DFT results

Q: What does DFT (PBE) give for SiSn (R-3m)?
A: The length of lattice vector a is 4.236 angstrom, the c-axis lattice parameter is 21.42 angstrom, the density is 4.393 g/cm³ and the average nearest-neighbor distance is 2.573 angstrom.

Q: What does DFT (LDA) give for SnC (P63mc, no. 186) (+3% biaxial strain parallel to (0001), zero out-of-plane strain)?
A: The m_e* is 0.07 m_e.